Formula  Space group  System  Theory  Orientationally averaged effective hole mass (harmonic average) [mₑ]
ordered In0.5Ga0.5N  No. 8  -1.5% [010] uniaxial strain, lateral dimensions fixed  GLLB-SC  0.371